PBE+U gives Fe2GeO4 in I41/amd, #141 a ΔE_f of -1.8 eV atom⁻¹.